Simulation summary

BaPtSb (P-6m2, #187), neutral platinum vacancy (VPt), 24-atom cell, from the pure elements
functional: LAK
remark: doubtful: it includes the strain energy of another functional's geometry
ΔE_f: 1.4 eV

TaMoN2 (P3m1, #156), neutral tantalum vacancy (VTa) (site 1 of 2), 32-atom cell, from the pure elements
functional: PBEsol
remark: doubtful: it includes the strain energy of another functional's geometry
ΔE_f: 4.0 eV

zinc blende SiGe, neutral silicon on the germanium site (SiGe), 32-atom cell, Ge-rich
functional: MACE-MPA-0 (machine-learned potential)
ΔE_f: -0.1 eV

NiCo2S4 (I41/amd, #141), neutral sulfur on the nickel site (SNi), 28-atom cell, from the pure elements
functional: PBEsol
ΔE_f: 3.2 eV